Computed values

formula  case  method  remark  share of the conduction band edge on C [%]  spin splitting of the conduction band edge (minority minus majority) [eV]
Al-site-doped AlP (F-43m) with 7.6×10²⁰ C atoms per cm³ (3.12% of that sublattice)  neutral dopants in a periodic supercell, undoped r2SCAN lattice parameters, without SOC  TASK on r2SCAN geometries  not checked against measurements  3.5  0.055
heavily carbon-doped AlN (P63mc, 6.25% of the aluminum replaced, 3.0×10²¹ dopant atoms/cm³)  supercell with periodic neutral dopants, lattice constants from r2SCAN for the undoped host, m site, no spin-orbit  LAK on r2SCAN geometries  not checked against measurements  6.6  0.167